CaLaCuGa [F-43m], (110) surface, 7.7 Å film; r2SCAN+SOC; density of states within about 0.2 eV of the Fermi level 0.675 states/eV per atom
ZrHfO [P3m1, trigonal]; DFT (r2SCAN); density of states within about 0.2 eV of the Fermi level 0.241 states/eV per atom; mean Fermi velocity 6.418 10⁵ m/s
Al5Co2Rh2Ru [Cm, monoclinic], (010) surface, thickness t = 8.2 Å; DFT (PBEsol); density of states within about 0.2 eV of the Fermi level 0.658 states/eV per atom
ZnAgAuPt [P4mm, tetragonal], (110) surface, thickness t = 8.1 Å; OFR2 (remark: doubtful); density of states within about 0.2 eV of the Fermi level 0.365 states/eV per atom
Ti4CrN5 [I4/mmm]; HISS (remark: not the ground state); density of states within about 0.2 eV of the Fermi level 0.271 states/eV per atom; spin polarisation near the Fermi level -15.24 %; largest spin moment on one atom 2.568 μB
Zr4NS, (110)-oriented slab, film thickness ca. 8 Å, Miller indices {100} referred to the underlying tetragonal lattice; DFT (r2SCAN); density of states within about 0.2 eV of the Fermi level 0.916 states/eV per atom
Hf5NbFe4 [P4/mmm], (101) surface, 9.2 Å film; DFT (PBEsol) (remark: doubtful); density of states within about 0.2 eV of the Fermi level 1.008 states/eV per atom; spin polarisation near the Fermi level -5.34 %; largest spin moment on one atom 2.285 μB
GaPt2Mg4Ge, (11-20)-oriented slab, thickness t ≈ 11 Å (ordered-cell indices), Hg substitution at the outermost Mg sites; HISS (remark: doubtful); density of states within about 0.2 eV of the Fermi level 0.258 states/eV per atom
AgPtY [Cmcm, orthorhombic]; hybrid DFT (HSE06); density of states within about 0.2 eV of the Fermi level 0.369 states/eV per atom
Mg4Pd3Au [R-3m], (11-20) surface, 6.7 Å film; DFT (r2SCAN); density of states within about 0.2 eV of the Fermi level 0.384 states/eV per atom
YBa2S3, (010)-oriented slab, thickness t ≈ 13 Å (ordered-cell indices), Te substitution at the outermost S sites; SOGGA; density of states within about 0.2 eV of the Fermi level 0.379 states/eV per atom
C49 TiSi2; DFT (LDA); density of states within about 0.2 eV of the Fermi level 0.266 states/eV per atom
InTi2 [Cmcm, orthorhombic], (001) surface, thickness t = 12.0 Å; r2SCAN+SOC; density of states within about 0.2 eV of the Fermi level 1.346 states/eV per atom
AuYMg2 [Cmcm, orthorhombic], (001) surface, thickness t = 12.0 Å; DFT (LDA); density of states within about 0.2 eV of the Fermi level 0.708 states/eV per atom
In3AuNi2Y3 [P-62m, hexagonal], (10-10) surface, thickness t = 6.5 Å; DFT (r2SCAN) (remark: doubtful); density of states within about 0.2 eV of the Fermi level 0.831 states/eV per atom
ZnCuHf [P-62m, hexagonal], (10-10) surface, thickness t = 5.8 Å; DFT (PBEsol); density of states within about 0.2 eV of the Fermi level 1.023 states/eV per atom